ωB97M-V//r²SCAN+rVV10 with a CCSD(T) cluster correction gives the reaction GeH4(g) + Cl* → GeH3* + HCl(g) (exchange with a surface group; the two bonds swap partners) at a surface Si atom on Cl-covered Si(001)-2×1 (2.36 nm² cell) (remark: not checked against measurements; includes a rearrangement after desorption) a desorption energy of the volatile product of -0.13 eV.
a mean-field microkinetic model on r²SCAN+rVV10//rev-vdW-DF2 (worse than guessing on published processes) predicts that thermal ALD of Ru on Ru(10$\bar{1}$5) from alternating pulses of (η5-C5H5)Ru(CO)2(C2H5) and N$_{2}$H$_{4}$ (doses: 10 Pa for 2 s then 100 Pa for 10 s, with 5 s purges) (remark: this model missed its lab check; every site acts as a step edge in the model; the precursor already loosens a ligand as it lands; the model has no sink for the precursor's carbon, so any that stays limits growth; no growth of Ru, with solid C favoured; that may be false, as this functional puts deposition too far uphill) has a net growth per cycle (GPC) of Ru at 100 °C of 0.00 atoms/nm², a net growth per cycle (GPC) of Ru at 200 °C of 0.00 atoms/nm², a net growth per cycle (GPC) of Ru at 300 °C of 0.00 atoms/nm² and a net growth per cycle (GPC) of Ru at 400 °C of 0.12 atoms/nm².
HSE06-D3(BJ)//r²SCAN+rVV10 gives the reaction [C5H7O2]* + Ru(tmm)(CO)3 → [C5H7O2]Ru(tmm)(CO)2* + CO (Ru(tmm)(CO)3 = tricarbonyl(trimethylenemethane)ruthenium) at a full inhibitor layer of acetylacetone (enol) (bound by Hacac + OH* → C5H7O2* + H2O; 2.0 per nm²), less one molecule per cell, on amorphous TiO$_{2}$ with 4.1×10¹⁴ OH/cm² (supercell area of 1.46 nm²) (remark: not checked against measurements; one patch of a glass that a learned potential made) a ΔE$_{r}$ for forming the adsorbed products from the non-interacting reactants of 0.89 eV and an energy of the separated products relative to the separated reactants of 1.11 eV.
r²SCAN+rVV10//rev-vdW-DF2 gives atomic O adsorbed on Al/Ni-terminated NiAl(110) precovered with 4.3 CO per nm² (0.94 nm² cell) (remark: the same calculation in rev-vdW-DF2 missed its lab check on clean surfaces) a formation energy referenced to gas-phase H$_{2}$O and H$_{2}$ of -1.26 eV and a change in E$_{ads}$ with respect to the pristine surface (positive = less strongly bound) of -0.43 eV.
HISS gives silicon-site sulfur (SSi) in 4H-silicon carbide (at a cubic (k) Si lattice site, total spin moment 0 μB in the +2 charge state and 1 μB in the +1 charge state) (remark: the same atoms are lower as another defect; such values missed their lab check) a structural relaxation energy of the q = +2 state from the atomic positions of the q = +1 state of 1.50 eV, a Huang–Rhys factor on the q = +2 potential energy surface, starting from the q = +1 structure of 20, an effective vibrational energy ħΩ of the charge +2 state along the +2/+1 configuration coordinate of 75 meV, an effective vibrational energy ħΩ of the charge +1 state along the +2/+1 configuration coordinate of 48 meV and a FWHM at 0 K of the luminescence from hole capture by a centre of charge +1 of 0.53 eV.
r²SCAN+rVV10 gives the reaction O-H* + BuCHCH2 → O-(BuCHCH2·H)* (BuCHCH2 = 1-hexene) on methylated a-SiO$_{2}$ slab modeling SiOCH, bearing 2.8 Si-CH$_{3}$ groups and 1.4 OH groups per nm² (supercell area of 1.45 nm²) (remark: one patch of a glass that a learned potential made; the slab may have a lower form) a Bader atomic charge of the O atom taking part in the reaction, at the transition state of -1.49 e and a Bader atomic charge of the H atom taking part in the reaction, at the transition state of 0.34 e.
LAK + Boltzmann transport with a constant mean free path predicts that orthorhombic TiIrGe in Pnma, no. 62 (r2SCAN-relaxed structure, b < a < c) (remark: not checked against measurements) has a three-axis average of the transverse orbital MR at a field-mean free path product of 100 T nm of 0.96 %, a three-axis average of the transverse orbital MR at a field-mean free path product of 1000 T nm of 35 %, a longitudinal orbital magnetoresistance Δρ/ρ at Bℓ = 100 T nm, averaged over three axes of 0.67 % and a longitudinal orbital magnetoresistance Δρ/ρ at Bℓ = 1000 T nm, averaged over three axes of 19 %.
scalar-relativistic r²SCAN predicts that an isolated neutral Rh–Pb atom pair (unrestricted formalism, lowest electronic state obtained) has a N$_{α}$ − N$_{β}$ at R = 1.6 Å of 1, a N$_{α}$ − N$_{β}$ at R = 1.8 Å of 1, a N$_{α}$ − N$_{β}$ at R = 2 Å of 1, a N$_{α}$ − N$_{β}$ at R = 2.2 Å of 1 and a N$_{α}$ − N$_{β}$ at R = 2.4 Å of 1.
LAK predicts that CsCl-type IrGa in Pm-3m (r2SCAN structure) has a ballistic conductance per unit area across the (001) plane of 0.408 ×10¹⁵ S/m², a ballistic conductance per unit area across the (110) plane of 0.383 ×10¹⁵ S/m² and a ballistic conductance per unit area across the (111) plane of 0.384 ×10¹⁵ S/m².
PBE0-D3(BJ)//ωB97X-D3(BJ) gives gas-phase O⁺ formation via e⁻ + NbO → Nb + O⁺ + 2e⁻ (remark: not checked against measurements) a thermochemical onset at 0 K of 21.16 eV.
r²SCAN-D4//ωB97X-D3(BJ) predicts that the gas-phase dissociative electron attachment e⁻ + MgH(OiPr) → Mg(OiPr)⁻ + H (remark: not checked against measurements) has a thermochemical onset at 0 K of 1.69 eV.
r²SCAN on HSE06 geometries predicts that a hafnium–oxygen divacancy (VHf–VO) in ferroelectric orthorhombic hafnium dioxide (charge -3, spin 1/2, on the O site with 3 Hf at a mean 2.10 Å, about C1 symmetry, nucleus: Hf with 6 O at 2.02 to 2.24 Å, with the most spin) (remark: the electron may be partly the host's own) has an integrated spin magnetization in the atom's Voronoi volume of 0.327 electrons.
r²SCAN+rVV10 gives MgO:Be (rock salt, 5 Be_Mg in 16 f.u.) (one quasirandom arrangement, vanishing stress tensor, sp. gr. P1, pseudocubic directions labeled so that a ≤ b ≤ c) (remark: not checked against measurements) a cell parameter a of 4.007 angstrom, a b of 4.174 angstrom, a cell length c of 4.283 angstrom, a cell volume divided by the number of formula units of 17.89 Å³ and a largest absolute difference between a cell angle and 90° of 1.8 deg.
RPBE on rescaled r²SCAN geometries predicts that an unsupported (001) film with a thickness of 1.07 nm, made of orthorhombic titanium disilicide in Fddd, no. 70 (a < b < c setting, 5 atomic layers thick, ordered O adlayer on the top surface at 5.1 atoms/nm², T = 300 K, transport along [1$\bar{1}$0]) (remark: not checked against measurements) has a ballistic conductance per unit width of 5.40 G₀/nm, a ballistic electrical conductance divided by cross-section area of 0.389 ×10¹⁵ S/m², an area-normalized ballistic conductance relative to bulk of 0.634 and a conductivity relative to bulk at the same constant relaxation time of 0.332.
r²SCAN+rVV10 gives gadolinium and cerium co-doped monoclinic Hf$_{0.5}$Zr$_{0.5}$O$_{2}$ (P21/c) on 6.25% and 3.12% of cation sites respectively, with 1.56% of O sites vacant for charge compensation (fully relaxed, single Zr$_{15}$Hf$_{14}$Gd$_{2}$CeO$_{63}$ SQS) (remark: not checked against measurements) a pseudocubic lattice parameter, shortest axis of 5.166 angstrom, an intermediate axis length of the pseudocubic unit cell of 5.225 angstrom and a pseudocubic long-axis length of 5.323 angstrom.
r2SCAN meta-GGA predicts that W at the Σ3 (112)[1-10] symmetric tilt grain boundary in fcc Ir (substituting for Ir 3.7 Å from the boundary plane, one solute atom per 0.72 nm²) (remark: this method missed its lab check) has an impurity segregation energy with respect to the substitutional position in bulk Ir (negative = attractive) of 0.18 eV.